{"formula": "silicon at the coincidence-lattice interface of molybdenum (110) with the tantalum-terminated (0001) face of WC-type TaN", "case": "most stable site, one solute atom per 1.05 nm², matched at 15:14 surface cells, rotated by 0.4°, TaN strained by 1.4% and -0.7%", "xc": "DFT (r2SCAN)", "remark": "an idealized interface, with no sites tried inside the TaN", "distance from the Si solute to the nearest Mo atom [Å]": 2.64, "distance from the Si solute to the nearest Ta atom [Å]": 2.75, "net atomic charge of the Si solute (Bader) [e]": -0.66, "Voronoi volume VV of solute Si [Å³]": 16.0}
{"formula": "Si at the coincidence interface of Mo(110) with Si-terminated 3C-SiC(111)", "case": "most stable site, one solute atom per 0.84 nm², matched at 6:5 surface cells, rotated by 19.5°, SiC strained by 2.3% and 0.2%", "xc": "DFT (r2SCAN)", "remark": "an idealized interface, with no sites tried inside the SiC", "distance from the Si solute to the nearest Mo atom [Å]": 2.44, "net atomic charge of the Si solute (Bader) [e]": -0.56, "Hirshfeld-projected local moment on the Si impurity atom [μ_B]": 0.00, "Voronoi volume VV of solute Si [Å³]": 15.1}